[r2SCAN with HSE06 band edges] zinc orthostannate (Zn₂SnO₄) in Cmmm, interstitial O, at the defect's most favorable μ limit (remark: further charges may be stable): midgap formation energy = 2.94 eV
[r2SCAN+rVV10 with HSE06 band edges] Al1 Sb1 Te1 Zn1 in R3m, Al antisite on the Zn site, at the defect's most favorable μ limit: midgap formation energy = 0.49 eV